Computed values

compound  symmetry  case  theory  length of the most stretched In–P bond at 38.5% shear strain [angstrom]  length of the most stretched In–P bond at 42% shear strain [angstrom]  length of the most stretched In–P bond at 45.5% shear strain [angstrom]  length of the most stretched In–P bond at 49% shear strain [angstrom]
cubic InP  F-43m  under a constant hydrostatic tension of 2 GPa, in shear on (111) along [11-2], other stresses relaxed, stress and strain counted from the hydrostatic state  DFT-r2SCAN  2.671  2.681  2.693  2.702